| Formula | Theory | Remark | ΔE_rxn (species adsorbed separately) [eV] |
|---|---|---|---|
| surface dissociation step Co(CH₂CHCH₂)* + * → Co(CH₂CHCH)* + H* on Al/Co-terminated CoAl(110) | r2SCAN+rVV10//rev-vdW-DF2 | this method puts whole depositions too far uphill; the energy of spin polarization is rev-vdW-DF2's; the program warned about an electronic state; the slab's lower magnetic state isn't used | -0.03 |